* cubic O3Y2 [Ia-3, #206], V(Y) center, on the Y site with 6 O neighbours at a mean 2.28 Å, net spin 2 μB at charge +1 and 1 μB at charge 0: DD-r2SCAN (remark: such values missed their lab check) photoluminescence linewidth at 0 K for recombination of a conduction-band electron with the defect in charge state +1 0.57 eV
* hydroxylated monoclinic ZrO2(001), with 7.5 bridging OH per nm², after adsorbing 7.5 HF per nm², 1.07 nm² cell: r2SCAN+rVV10 (remark: a rebuilt layer, which a real surface needn't reach; from a provisional projection) average H–O ICOHP of added H bonded to 1 O -9.21 eV, mean H-O bond order (ICOBI) for added H bonded to 1 O 0.74